LAK on r2SCAN geometries run on amorphous InGaZnO4 generated with a cooling rate of 3 K/ps, O atom (bonded to 1 In, 1 Ga and 2 Zn; 2.95 Å from the defect) at an O vacancy holding one H (charge +1; as H on metal; the missing O was bonded to 1 In, 1 Ga and 2 Zn; nearest metals Zn at 1.8 Å, In at 2.2 Å, Zn at 2.3 Å, Zn at 3.0 Å and Ga at 3.1 Å) (remark: such values missed their lab check; a learned potential made the glass) finished: quadrupole coupling C_Q of ¹⁷O = -1.83 MHz